When the (100) facet of CaGePtSi<sub>2</sub> [I4mm, no. 107] (thickness t = 12.8 Å) is calculated with GGA-PBEsol, the surface energy per unit area is 1.0 J/m2.
We ran HSE06 hybrid DFT on the (11-20) surface of InAu2Sb [R-3m] (10.4 Å film) (remark: doubtful: it includes the strain energy of another functional's geometry) and found that its surface energy per unit area is 0.6 J/m2.
When the (11-20) facet of BaSb<sub>2</sub>Zn<sub>2</sub> [P-3m1, no. 164] (thickness t = 6.8 Å) is calculated with HSE06 hybrid DFT (remark: doubtful: it includes the strain energy of another functional's geometry), the surface energy per unit area is 0.4 J/m2.
When the (110) facet of AgAuPdSn [F-43m, no. 216] (thickness t = 13.8 Å) is calculated with r2SCAN meta-GGA (remark: doubtful: the cells may differ in a second way, such as a distortion that only some of them made, so their differences needn't come from the stated change), the surface energy per unit area is 0.7 J/m2.
We ran GGA-PBEsol on the (11-20) facet of AsBaGe [P-6m2, no. 187] (thickness t = 18.3 Å) and found that its surface energy per unit area is 0.4 J/m2.
When the (101) facet of Ca<sub>4</sub>MgSr [P4/mmm, no. 123] (thickness t = 11.6 Å) is calculated with GGA-PBEsol, the surface energy per unit area is 0.6 J/m2.
We ran LDA (VWN) on the (010) facet of CuGeHf<sub>2</sub> [P2<sub>1</sub>/m, no. 11] (thickness t = 7.5 Å) (remark: doubtful: it includes the strain energy of another functional's geometry) and found that its surface energy per unit area is 2.2 J/m2.
When the (010) facet of NiSc<sub>6</sub>Zn<sub>5</sub> [Cmmm, no. 65] (thickness t = 6.9 Å) is calculated with GGA-PBEsol, the surface energy per unit area is 1.5 J/m2.
We ran MEAM (force field) on the (001) facet of CoV<sub>11</sub> [Immm, no. 71] (thickness t = 12.3 Å) and found that its surface energy per unit area is 2.6 J/m2.
When the (110) facet of FeSi<sub>2</sub> [P4/mmm, no. 123] (thickness t = 9.5 Å) is calculated with DFT-LDA (remark: doubtful: it includes the strain energy of another functional's geometry), the surface energy per unit area is 2.1 J/m2.
We ran r2SCAN meta-GGA on the (100) facet of GeNiZr [Pnma, no. 62] (thickness t = 9.8 Å) and found that its surface energy per unit area is 2.3 J/m2.
We ran PET-OMat-S (machine-learned potential) on the (110) facet of CaS<sub>2</sub>Y [P4/mmm, no. 123] (thickness t = 5.5 Å) and found that its surface energy per unit area is 0.5 J/m2.
When the (001) facet of In<sub>5</sub>NiPd<sub>6</sub> [Immm, no. 71] (thickness t = 19.4 Å) is calculated with GGA-PBEsol, the surface energy per unit area is 0.9 J/m2.
When the (100) surface of In2Ga2AlSb5 [I-4m2] (6.7 Å film) is calculated with PET-OMat-S+D3(BJ) (machine-learned potential), the surface energy per unit area is 0.6 J/m2.
When the (11-20) facet of AsScTeY [R3m, no. 160] (thickness t = 4.0 Å) is calculated with HSEsol (remark: doubtful: it includes the strain energy of another functional's geometry), the surface energy per unit area is 1.0 J/m2.
When the (110) facet of Ni<sub>2</sub>Pd<sub>2</sub>Zn<sub>3</sub> [R-3m, no. 166] (thickness t = 10.5 Å) is calculated with r2SCAN meta-GGA (remark: doubtful: it includes the strain energy of another functional's geometry), the surface energy per unit area is 1.6 J/m2.
We ran GGA-PBEsol on the (10-10) surface of Cd6SSe5 [P31m] (19.2 Å film) and found that its surface energy per unit area is 0.3 J/m2.
When the (010) facet of Ge<sub>4</sub>Ir<sub>2</sub>LaSr [Amm2, no. 38] (thickness t = 8.8 Å) is calculated with PET-OMAD-S (machine-learned potential), the surface energy per unit area is 1.0 J/m2.
We ran HSE12s on the (10-10) surface of CaPtSn [P-62m] (19.1 Å film) (remark: doubtful: it includes the strain energy of another functional's geometry) and found that its surface energy per unit area is 0.9 J/m2.
We ran r²SCAN+D3(BJ)-ATM on the (100) facet of Au<sub>2</sub>BaSbSn [I-4m2, no. 119] (thickness t = 9.4 Å) and found that its surface energy per unit area is 0.7 J/m2.
We ran AM05 on the (100) facet of CdMg<sub>2</sub>S<sub>5</sub>Zn<sub>2</sub> [I-4m2, no. 119] (thickness t = 7.8 Å) (remark: doubtful: it includes the strain energy of another functional's geometry) and found that its surface energy per unit area is 0.5 J/m2.
When the (100) facet of TiVW [P4/nmm, no. 129] (thickness t = 7.7 Å) is calculated with r²SCAN+SOC (remark: doubtful: it includes the strain energy of another functional's geometry), the surface energy per unit area is 2.6 J/m2.
When the (110) facet of AlCuMnPt [F-43m, no. 216] (thickness t = 4.2 Å) is calculated with PBEsol+SOC, the surface energy per unit area is 1.7 J/m2.
When the (110) surface of Ru2AlSi [P4/mmm] (4.1 Å film) is calculated with r2SCAN meta-GGA, the surface energy per unit area is 2.4 J/m2.
When the (100) facet of As<sub>4</sub>SSc<sub>5</sub> [I4/m, no. 87] (thickness t = 8.5 Å) is calculated with HISS (remark: doubtful: it includes the strain energy of another functional's geometry), the surface energy per unit area is 1.0 J/m2.
We ran r²SCAN+D3(BJ)-ATM on the (110) surface of Sc3Ir2Sn [P4/mmm] (8.8 Å film) and found that its surface energy per unit area is 1.6 J/m2.
We ran r2SCAN meta-GGA on the (100) facet of Si<sub>2</sub>WZr<sub>2</sub> [P4/mbm, no. 127] (thickness t = 6.7 Å) and found that its surface energy per unit area is 2.7 J/m2.
We ran PET-OMat-S (machine-learned potential) on the (110) facet of Al<sub>4</sub>Co<sub>5</sub>Cr [P4/mmm, no. 123] (thickness t = 8.0 Å) and found that its surface energy per unit area is 2.1 J/m2.
We ran WC on the (110) facet of NiTa<sub>8</sub> [I4/mmm, no. 139] (thickness t = 13.5 Å) (remark: doubtful: it includes the strain energy of another functional's geometry) and found that its surface energy per unit area is 3.0 J/m2.
When the (10-10) facet of Ga<sub>3</sub>In<sub>2</sub>NiY<sub>3</sub> [P-62m, no. 189] (thickness t = 12.3 Å) is calculated with HSE06 hybrid DFT (remark: doubtful: it includes the strain energy of another functional's geometry), the surface energy per unit area is 1.0 J/m2.
We ran r²SCAN+SOC on the (10-10) facet of Mg<sub>3</sub>PtRu<sub>2</sub>Sn<sub>3</sub> [P-62m, no. 189] (thickness t = 6.5 Å) (remark: doubtful: it includes the strain energy of another functional's geometry) and found that its surface energy per unit area is 1.3 J/m2.
We ran PET-OMAD-S (machine-learned potential) on the (110) facet of AgCuLaY [F-43m, no. 216] (thickness t = 7.6 Å) and found that its surface energy per unit area is 0.8 J/m2.